Computed values

Within r2SCAN-D4/SMD//B3LYP-D4 with 12 explicit outer waters, the aqueous equilibrium [Zn(H2O)6]²⁺ + C10H12N2O8⁴⁻ ⇌ [Zn(C10H12N2O8)]²⁻ + 6 H2O (ligand, in any protonation state: ethylenediaminetetraacetate) (remark: the same calculation in ωB97M-V/SMD missed its lab check; the method's mean absolute error on like measurements is 1.9 log units) is found to have a log10 of the association constant at 25 °C of 31.8.
dissociative ionization of gaseous GeCl4 into GeCl3 + Cl⁺ + 2 e⁻ by electron impact was studied in CCSD(T)//ωB97X-D3(BJ) (remark: not checked against measurements), where its 0 K thermochemical limit for the reaction equals 16.74 eV.
Within transition-state theory on optB88-vdW//r2SCAN+rVV10, the reaction Ru(tmm)(CO)3 → Ru(tmm)(CO)2* + CO* (Ru(tmm)(CO)3 = tricarbonyl(trimethylenemethane)ruthenium) at a full inhibitor layer of isopropanol (bound by iPrOH → C3H7O* + ½ H2; 3.8 per nm²) on pristine Ru(0001) (surface cell area 1.57 nm², p = 10 Pa) (remark: not checked against measurements; from a constrained structure, not a true saddle; the inhibitors move aside, over an unknown barrier; the rate leaves out the wait in a deeper state, so may be far too fast; the top may be a constrained point on the way into the layer; with estimated vibrations) is found to have a lg(r_net / s⁻¹) per site, competing pathways excluded, T = 150 °C of -11.1, a lg(r_net / s⁻¹) per site, competing pathways excluded, T = 250 °C of -9.2 and a lg(r_net / s⁻¹) per site, competing pathways excluded, T = 350 °C of -7.8.
An O atom (bonded to 3 In and 1 Zn; 2.89 Å from the defect) at an O vacancy holding two H (charge 0; as two H on metals; the missing O was bonded to 2 In and 2 Zn; nearest metals In at 2.2 Å, In at 2.2 Å, Zn at 2.6 Å, Zn at 3.1 Å and In at 3.7 Å) in amorphous mixed oxide of indium, gallium and zinc in the atomic proportions 2:1:2 was studied in HSE06 on r2SCAN geometries (remark: such values missed their lab check; a learned potential made the glass), where its ¹⁷O NMR quadrupolar coupling parameter C_Q equals -3.54 MHz.
Within RPBE on r2SCAN+rVV10 geometries, Co single atom + V_S(top) + V_S(bottom), nearest pair, in free-standing 1T-TiS2 monolayer (remark: not checked against measurements; the empty opening is metastable) is found to have a penetration barrier through the sheet from the landing site of 1.46 eV and a penetration barrier through the sheet from the most stable site of 1.56 eV.
Within r2SCAN + SOC + Boltzmann transport with a constant mean free path, SrCu2Sb2 (P4/nmm) (r2SCAN structure) (remark: not checked against measurements) is found to have a transverse ordinary magnetoresistance Δρ/ρ_0 (three-axis mean, B × mean free path = 100 T·nm) of 3.3 %, a transverse ordinary magnetoresistance Δρ/ρ_0 (three-axis mean, B × mean free path = 1000 T·nm) of 120 %, an orbital Δρ/ρ (B ∥ I, three-axis average, Bℓ = 100 T nm) of 0.41 % and an orbital Δρ/ρ (B ∥ I, three-axis average, Bℓ = 1000 T nm) of 7.2 %.
Within CCSD(T)//ωB97X-D3(BJ), the gas-phase dissociative electron attachment e⁻ + MgCl(OiPr) → MgCl + OiPr⁻ (remark: not checked against measurements) is found to have a 0 K thermochemical limit for the reaction of 2.42 eV.
Within B3LYP-D4/C-PCM, the first transition state of Ti-O bond breaking in the wet etching of TiO2 by aqueous HF2⁻ (cluster model Ti(OH)3-OTi(OH)3) (3 further explicit waters, etchant at 1 mol/L, a path on which the metal first binds the new group; at this point: Ti-F forms and H transfer) is found to have a length of the Ti–O bond to the leaving group of 1.823 Å, a magnitude of the imaginary frequency ν‡ of 66 1/cm, an incipient Ti–F bond length of 2.776 Å and an entering group–reaction centre–leaving group angle of 77 °.